Computed values

We ran r2SCAN+rVV10 on the reaction Zr* + 4 F* + 4 HI(g) → Zr vacancy + ZrI4(g) + 4 HF(g) at a top Zr atom (originally bonded to 6 F; already out on the surface, 6.4 Å from its lattice site) on fluorinated m-ZrO2(-111) with 18.0 F/nm² (reconstructed surface, 1.33 nm² cell) (remark: this method missed its lab check on which materials etch; the surface has many rebuilt forms, and lower ones may exist; the surface is metastable, as it has a lower form) and found that its overall ΔE per removed atom is 3.67 eV.

We ran ωB97M-V//r2SCAN+rVV10 on the etch reaction YF3(s) + HBr(g) → YF2Br(g) + HF(g) of bulk solid YF3 (Pnma) (remark: only r2SCAN+rVV10 has a lab check's verdict) and found that its overall ΔE per removed atom is 4.75 eV.